First-principles data

polar orthorhombic (Pca21) ZrO2 with Gd on 12.5% of the cation sites and Ta on 12.5% of the cation sites, stress-free, one quasi-random Zr24Gd4Ta4O64 cell, uniform polarization reversal with oxygen crossing the cation planes, through Pbcm / r²SCAN+rVV10 (remark: not checked against measurements) / ΔE_sw (switching barrier): 116.9 meV per formula unit / ΔE(reversed − initial), same dopant site occupancy: 0.5 meV per formula unit / c-axis spontaneous polarization, half the polarization change on switching: 66.8 μC cm⁻²
Pca2₁ HfO2, (101)-oriented layer strained biaxially by -3%, whole-crystal polarization flip in which oxygen goes through the planes of metal atoms, by way of Pbcm / r²SCAN (remark: not checked against measurements) / ΔE_sw (switching barrier): 145.8 meV per formula unit / c-axis spontaneous polarization, half the polarization change on switching: 68.0 μC cm⁻²
polar orthorhombic (Pca21) ZrO2 with Y on 6.25% of the cation sites and compensating vacancies on 1.56% of the O sites, (111) film at +2% biaxial strain, one quasi-random Zr30Y2O63 cell, uniform polarization reversal with the polar and spacer layers swapping roles / HSE06 on r²SCAN+rVV10 geometries (remark: not checked against measurements) / ΔE_sw (switching barrier): 13.3 meV per formula unit
polar orthorhombic (Pca21) ZrO2 with Gd on 6.25% of the cation sites and compensating vacancies on 1.56% of the O sites, (001) film at -2% biaxial strain, one quasi-random Zr30Gd2O63 cell, lowest unconstrained path found for polarization reversal in 32 formula units / r²SCAN (remark: not checked against measurements) / ΔE_sw (switching barrier): 20.2 meV per formula unit
hafnium-doped wurtzite GaN (12.5% of the cation sites) with 4.17% compensating cation vacancies, stress-free, single Ga40Hf6N48 special quasirandom structure, lowest-barrier path found without constraints for polarization reversal in 48 formula units / HSE06 on r²SCAN+rVV10 geometries (remark: not checked against measurements) / ΔE_sw (switching barrier): 80.4 meV per formula unit
wurtzite AlN alloyed with Ca and V at 4.17% and 2.08% of the cation sites, respectively, stress-free, single Al45Ca2VN48 special quasirandom structure, lowest-barrier path found without constraints for polarization reversal in 48 formula units / HSE06 on r²SCAN+rVV10 geometries (remark: not checked against measurements) / ΔE_sw (switching barrier): 81.4 meV per formula unit
ZrO2:Sc (Pca2₁, 6.25% cation-site substitution, 1.56% of O sites vacant for charge balance), (111)-oriented film at -2% epitaxial strain, biaxial, one Zr30Sc2O63 special quasirandom structure, uniform switching through the Pbcm phase, oxygen ions passing through the cation planes / LDA (remark: not checked against measurements) / ΔE_sw (switching barrier): 120.6 meV per formula unit / ΔE(reversed − initial), same dopant site occupancy: 6.5 meV per formula unit / c-axis spontaneous polarization, half the polarization change on switching: 66.4 μC cm⁻²
wurtzite AlN with In on 33.3% of the cation sites, stress-free, one quasi-random Al32In16N48 cell, lowest unconstrained path found for polarization reversal in 48 formula units / HSE06 on r²SCAN+rVV10 geometries (remark: not checked against measurements) / ΔE_sw (switching barrier): 87.4 meV per formula unit